## Hg₂Zn₂SSe₃ (R3m, No. 160)
MACE-MPA-0 (machine-learned potential) results
Voigt–Reuss–Hill shear modulus: 16.47 GPa
Young's modulus (Voigt–Reuss–Hill average): 44.32 GPa
elastic stiffness coefficient c11: 71.14 GPa
elastic stiffness coefficient c12: 32.82 GPa
elastic stiffness coefficient c13: 32.81 GPa
elastic stiffness coefficient c33: 93.70 GPa

## La₂TiNbGe₂ (P4̄m2, No. 115), +2% (001) biaxial strain
HSE06 hybrid DFT results
mean density of states in a window of roughly ±0.2 eV centred on EF: 0.576 states/eV per atom
strain energy per atom: 9.578 meV atom⁻¹
average in-plane stress (tensile positive): 3.062 GPa

## Al₂NP (P3m1, No. 156)
BLYP results
formation energy from the elements: -0.99 eV atom⁻¹

## AgHg₂ScSe₃S (Cm, No. 8)
AM05 results
calculated smallest direct gap: 0.792 eV

## In₃Ga₃P₅Bi (Cm, No. 8)
HSE06 hybrid DFT results
calculated Eg: 0.50 eV

## KSrP (F4̄3m, No. 216)
vdW-DF2 results
bulk modulus: 26 GPa

## AsO₂ (P2₁, No. 4)
r²SCAN+D3(BJ) results
ρ_calc: 4.000 g/cm^3
mean nearest-neighbor separation: 1.686 Å
lattice parameter a: 5.871 Å
unit cell dimension b: 8.874 Å
lattice parameter c: 7.246 Å
angle β between the conventional lattice vectors a and c: 109.8 deg

## La₅ScIn₂N₂ (I4/mmm, No. 139)
SevenNet-0 (machine-learned potential) results
average volume per atom: 25.6 Å³/atom

## In₂GaBBi₂Sb₂ (Pmm2, No. 25)
r2SCAN meta-GGA results
frequency of the lowest Γ-point optical mode (negative values denote imaginary frequencies): 34.46 cm⁻¹

## MnCoPtNi (Pmmm, No. 47), (001) biaxial strain, ε∥ = +1.5%, ε⊥ = 0
HSE06 hybrid DFT results
remark: without LO-TO splitting
maximum zone-center phonon frequency (no LO-TO splitting): 238 cm⁻¹

## SrGa₃ (R3̄m, No. 166)
DFT-LDA results
remark: doubtful: it includes the strain energy of another functional's geometry
formation energy from the elements: -0.37 eV atom⁻¹

## Ba₂Fe₂Rh₂SbAs₃ (C2, No. 5)
DFT (PBEsol) results
formation energy from the elements: -0.64 eV atom⁻¹

## Li₂AcInSe₃S (Cm, No. 8)
DFT (PBEsol) results
frequency of the lowest Γ-point optical mode (negative values denote imaginary frequencies): 66.79 cm⁻¹
average ε∞: 7.021
orientationally averaged refractive index in the long-wavelength limit: 2.650

## Mg₂Cd₂HgTe₅ (Imm2, No. 44), -0.8% (100) biaxial strain
DFT (PBEsol) results
strain energy per atom: 0.822 meV atom⁻¹
average in-plane stress (tensile positive): -0.485 GPa

## Ag₂ZnPbS₂Te₂ (Fmm2, No. 42)
PET-OMAD-S (machine-learned potential) results
bulk modulus: 44 GPa

## Cd4MgS4Se (R3m), +2.4% biaxial strain in the (11-20) plane
PET-OMAD-S (machine-learned potential) results
average volume per atom: 25.5 Å³/atom

## ordered MgS₀.₂Te₀.₈ (I4̄, No. 82)
DFT (PBEsol) results
total (electronic + ionic) dielectric constant: 8.0

## SrYAl₄ (I4̄m2, No. 119)
HISS results
mean density of states in a window of roughly ±0.2 eV centred on EF: 0.513 states/eV per atom

## GaAl₂N₂P (Cm, No. 8)
PET-OMat-S (machine-learned potential) results
bulk modulus: 134 GPa

## CsBrF2 (R-3m), +1.5% biaxial strain in the (0001) plane, other dimensions held
MS0 results
strain energy per atom: 0.365 meV atom⁻¹
average in-plane stress (tensile positive): 0.456 GPa

## La₂PtGe (Amm2, No. 38)
HISS results
mean density of states in a window of roughly ±0.2 eV centred on EF: 0.282 states/eV per atom
Fermi-surface average of vF: 4.686 10⁵ m/s

## Hf₂TiZrN₄ (P2/m, No. 10)
DFT (PBEsol) results
remark: without LO-TO splitting
maximum zone-center phonon frequency (no LO-TO splitting): 585 cm⁻¹

## β-ZrSi (Cmcm, No. 63)
PET-OMAD-S (machine-learned potential) results
Voigt–Reuss–Hill shear modulus: 87.59 GPa
Young's modulus (Voigt–Reuss–Hill average): 215.5 GPa
polycrystalline Poisson's ratio ν (Hill average): 0.231
longitudinal wave speed cL in a polycrystal: 6.606 km s⁻¹
polycrystalline transverse sound velocity: 3.909 km s⁻¹
elastic Debye temperature θD: 498.6 K

## Rb2NaBeF6 (Fm-3m)
DFT (PBEsol) results
bulk modulus: 46 GPa